DFT results

When magnesium interstitial in amorphous hydrogenated silicon, 10 at.% hydrogen (Fermi level in the centre of the gap) is calculated with PBEsol on r²SCAN geometries (remark: not checked against measurements; a learned potential made the glass; no lower charge was tried), the most stable charge state is 0.00 e. We ran PBEsol on r²SCAN geometries on a single interstitial Li atom in a-ZnSnO3 (Fermi level in the centre of the gap) (remark: not checked against measurements; a learned potential made the glass) and found that its most stable charge state is 1 e. We ran PBEsol on r²SCAN geometries on an interstitial K in p-OSG (SiCOH), CH3/Si = 2/3 (Fermi level in the centre of the gap) (remark: not checked against measurements; the glass is a bond-switching model) and found that its most stable charge state is 1 e. We ran HSE06 on r²SCAN geometries on an extra Li atom in densified amorphous SiO2 (Fermi level at mid-gap) (remark: not checked against measurements; the glass is a bond-switching model) and found that its most stable charge state is 1 e. When an extra Cu atom in amorphous Zn2SiO4 (Fermi level at mid-gap) is calculated with r²SCAN (remark: not checked against measurements; a learned potential made the glass), the most stable charge state is 1 e. We ran PBEsol on r²SCAN geometries on a single interstitial Y atom in a-InGaZnO4 (Fermi level in the centre of the gap) (remark: not checked against measurements; a learned potential made the glass) and found that its most stable charge state is 3 e. We ran HSE06 on r²SCAN geometries on a single interstitial Mg atom in a-GeO2 (Fermi level in the centre of the gap) (remark: not checked against measurements; a learned potential made the glass) and found that its most stable charge state is 2 e. When a single interstitial Ru atom in a-Si4O5N2 (Fermi level in the centre of the gap) is calculated with PBEsol on r²SCAN geometries (remark: not checked against measurements; a learned potential made the glass), the most stable charge state is 0.00 e. When an extra Pb atom in amorphous InGaZnO4 (Fermi level at mid-gap) is calculated with r²SCAN (remark: not checked against measurements; a learned potential made the glass), the most stable charge state is 2 e. When an extra Al atom in amorphous Ga2O3 (Fermi level at mid-gap) is calculated with DD-PBE0 on r²SCAN geometries (remark: not checked against measurements; a learned potential made the glass), the most stable charge state is 3 e. We ran r²SCAN on a single interstitial In atom in a-Ta2O5 (Fermi level in the centre of the gap) (remark: not checked against measurements; a learned potential made the glass) and found that its most stable charge state is 3 e. We ran PBEsol on r²SCAN geometries on an additional ruthenium atom in an amorphous Si-rich SiN:H matrix with 13 atomic percent hydrogen (Fermi level in the centre of the gap) (remark: not checked against measurements; the glass is a bond-switching model) and found that its most stable charge state is 0.00 e.